DFT results

| Formula | Space group | Case | Functional | Remark | Result |
|---|---|---|---|---|---|
| cristobalite-type boron orthophosphate | - | - | r²SCAN | - | hole self-trapping energy 1.02 eV; depth of the self-trapped hole's level 2.60 eV |
| calcium hafnium tantalum nitride (Ca4Hf3Ta2N10) | C2/m | - | r²SCAN | - | density 7.96 g/cm³; energy above competing phases 32 meV/atom; cohesive energy 6.43 eV/atom |
| InNHCl | P-3m1 | - | HSE06+D3 | - | volume 15 Å³ per atom |
| cesium yttrium telluride (CsYTe4) | P4/nmm | - | HSE | - | calculated band gap 0.0 eV |
| lutetium molybdate | Pbcn | - | r²SCAN | - | density 4.07 g/cm³; energy above competing phases -17 meV/atom; cohesive energy 6.21 eV/atom |
| AlSi6C6NH | P-3m1 | - | r2SCAN+rVV10 | - | net magnetic moment 0.0 μB per atom |
| titanium nickel silicide (TiNi15Si4) | P4/mmm | (1 1 5)-oriented surface, spin-restricted | r²SCAN | - | work function 5.0 eV |
| RbBe2ScAl6V2O18 | R-3m | compare: mixture | LDA | - | volume in LDA 10.53 Å³ per atom; formation energy in LDA -3.149 eV per atom |
| potassium bismuthate | P6322 | - | r2SCAN+rVV10 | - | net magnetic moment 0.0 μB per atom |
| Zn3Ga8O3N8HF | Pmn21 | - | HSE06+D3 | - | volume 11 Å³ per atom |
| TaSbO4 | Pnna | - | r²SCAN | - | bulk modulus 101 GPa |
| MnV2O7 | Cc | - | r2SCAN+U | - | density 3.21 g/cm³; energy above competing phases 32 meV/atom |
| vacancy-ordered double perovskite caesium hafnium chloride | - | - | r2SCAN+rVV10 | - | formation energy -2.4 eV per atom |
| ZrTc4Ge2 | R-3m | - | r²SCAN | the magnetic order is undecided | net magnetic moment 0.2 μB per atom |
| K2Sn(AsO4)2 | P-3 | - | r²SCAN | - | shear modulus 24 GPa; Young's modulus 62 GPa |
| Nd2Ni2In | P4/mbm | (110) surface, no spin | r²SCAN | - | surface energy 1.2 J/m² |
| bismuth sesquioxide (1 1 0) surface | Cmcm | - | G0W0@r2SCAN, with the vacuum from r2SCAN | - | ionisation energy by G0W0 6.40 eV; electron affinity by G0W0 2.84 eV |
| PbMg7Ga8Se12S8 | P3m1 | - | HSE06+D3 | - | volume 22 Å³ per atom |
| lanthanum gallium selenide (La3GaSe6) | Cmc21 | - | r2SCAN+rVV10 | - | shear modulus 21 GPa; Young's modulus 56 GPa |
| MgAl4O2N4H2 | P-3m1 | - | r2SCAN+rVV10 | - | calculated least direct gap 1.78 eV |
| Bi5As11O23 | P1 | - | r2SCAN+rVV10 | - | shear modulus 21 GPa; Young's modulus 50 GPa |
| barium palladium sulfide (BaPdS) | Cmcm | - | r²SCAN | - | calculated band gap 0.3 eV |
| (NO)2(S2O7) | C2/c | - | r2SCAN+rVV10 | - | volume 12 Å³ per atom |
| potassium cadmium telluride (K2Cd3Te4) | P-3m1 | - | r2SCAN+rVV10 | - | bulk modulus 25 GPa |